Calculated properties

HfZrS3Se (space group P3m1, No. 156), iodine on the sulfur site (IS) (site 1 of 3), 1 of 12 replaced; PBE+D3(BJ) (remark: doubtful); net spin magnetic moment per cell 0.357 μB; maximum atom-resolved spin moment 0.058 μB
MgCdHg3S5 (space group Imm2, No. 44), silver on the mercury site (AgHg) (site 3 of 3), with 16.7% silver; GGA-PBE (remark: doubtful); net spin magnetic moment per cell 0.001 μB; maximum atom-resolved spin moment 0.000 μB
jadeite (NaAlSi2O6) (space group C2/c, No. 15), neutral sodium vacancy defect (VNa), calculated in a cell of 40 atoms; MS2; net spin magnetic moment per cell 1 μB; maximum atom-resolved spin moment 0.155 μB
Mg7ZnO8 (space group P2/m, No. 10), lithium on the magnesium site (LiMg) (site 3 of 5), with 7.14% lithium; optB88-vdW (remark: doubtful: the moment doesn't fit the electron count, so bands are partly filled on this k-mesh); net spin magnetic moment per cell 0.837 μB; maximum atom-resolved spin moment 0.120 μB
ScZnInO4 (space group R3m, No. 160), gallium on the zinc site (GaZn), 1 of 4 replaced; HSE (remark: doubtful); net spin magnetic moment per cell 0.249 μB; maximum atom-resolved spin moment 0.031 μB
CsK5Cl6 (space group C2/m, No. 12), tellurium on the chlorine site (TeCl) (next to 6 K), with 16.7% tellurium; GGA-PBE (remark: doubtful: the moment doesn't fit the electron count, so bands are partly filled on this k-mesh); net spin magnetic moment per cell 0.600 μB; maximum atom-resolved spin moment 0.222 μB
pyrochlore lanthanum dititanate, aluminum on the titanium site (AlTi), 1 of 8 replaced; GGA-PBEsol (remark: doubtful: the moment doesn't fit the electron count, so bands are partly filled on this k-mesh); net spin magnetic moment per cell 0.549 μB; maximum atom-resolved spin moment 0.039 μB
Zn2GaAl3O8 (space group Cm, No. 8), neutral aluminum vacancy defect (VAl) (site 2 of 3), calculated in a cell of 28 atoms; DFT-LDA (remark: doubtful: the moment doesn't fit the electron count, so bands are partly filled on this k-mesh); net spin magnetic moment per cell 2.749 μB; maximum atom-resolved spin moment 0.358 μB
Na6MnTe4 (space group P6_3mc, No. 186), antimony on the tellurium site (SbTe) (7-fold site), with 12.5% antimony; WC; net spin magnetic moment per cell 9 μB; maximum atom-resolved spin moment 4.441 μB
I-aurous bromide (space group I4_1/amd, No. 141), cadmium on the gold site (CdAu), with 6.25% cadmium; PBE+D3(BJ) (remark: doubtful); net spin magnetic moment per cell 0.242 μB; maximum atom-resolved spin moment 0.046 μB
ZnNi3O4 (space group R-3m), Li substituting for Ni, 1 in 12; GGA-PBEsol; net spin magnetic moment per cell 1.015 μB; maximum atom-resolved spin moment 1.322 μB
Cd5S3Se2 (space group Cm), Bi substituting for Se (site 2 of 2), 25% Bi; GGA-PBE (remark: doubtful); net spin magnetic moment per cell 0.329 μB; maximum atom-resolved spin moment 0.067 μB
CsMnSb (space group P4/nmm, No. 129), bismuth on the antimony site (BiSb), 1 of 8 replaced; GGA-PBE; net spin magnetic moment per cell 0.000 μB; maximum atom-resolved spin moment 4.484 μB
BiMn2SbO6 (space group R3, No. 146), chromium on the manganese site (CrMn) (site 1 of 2), 1 of 6 replaced; GGA-PBE; net spin magnetic moment per cell 23 μB; maximum atom-resolved spin moment 3.804 μB
aluminum orthoniobate (space group Cmmm, No. 65), molybdenum on the niobium site (MoNb), biaxial ε∥ = +2% on (001) ≡ {001}_tet, doping level 1/4; r²SCAN; net spin magnetic moment per cell 1 μB; maximum atom-resolved spin moment 0.703 μB
Cd3S2Se (space group P3m1), Cl substituting for Se (site 2 of 2), 25% Cl; DFT-LDA (remark: doubtful); net spin magnetic moment per cell 0.146 μB; maximum atom-resolved spin moment 0.087 μB
GaBAs2 (space group R3m, No. 160), neutral gallium vacancy defect (VGa), calculated in a cell of 28 atoms; GGA-PBE (remark: doubtful); net spin magnetic moment per cell 0.208 μB; maximum atom-resolved spin moment 0.016 μB
A-gadolinium sesquioxide, nitrogen on the oxygen site (NO) (4-fold site), with 5.56% nitrogen; DFT-LDA; net spin magnetic moment per cell 83 μB; maximum atom-resolved spin moment 6.776 μB
Y3TiO6 (space group P-62m, No. 189), phosphorus on the oxygen site (PO) (next to 2 Ti), with 16.7% phosphorus; HSEsol; net spin magnetic moment per cell 0.000 μB; maximum atom-resolved spin moment 0.000 μB
GaAlO3 (space group R-3, No. 148), mercury on the gallium site (HgGa), 1 of 8 replaced; DFT-LDA; net spin magnetic moment per cell 1 μB; maximum atom-resolved spin moment 0.182 μB
2H-silver aluminium oxide, neutral silver vacancy defect (VAg), calculated in a cell of 32 atoms; GGA-PBEsol (remark: doubtful); net spin magnetic moment per cell 0.190 μB; maximum atom-resolved spin moment 0.035 μB
Sn3GeO8 (space group P2, No. 3), indium on the tin site (InSn) (site 1 of 3), 1 of 6 replaced; r²SCAN; net spin magnetic moment per cell 1 μB; maximum atom-resolved spin moment 0.186 μB
InGaAs2 (space group P3m1, No. 156), neutral arsenic vacancy defect (VAs) (site 3 of 6), calculated in a cell of 48 atoms; HSE (remark: doubtful); net spin magnetic moment per cell 0.469 μB; maximum atom-resolved spin moment 0.025 μB
Cd3Zn3S5Se (space group P3m1), neutral Zn vacancy (next to 3 S and 1 Se), 36-atom cell; GGA-PBEsol (remark: doubtful); net spin magnetic moment per cell 0.023 μB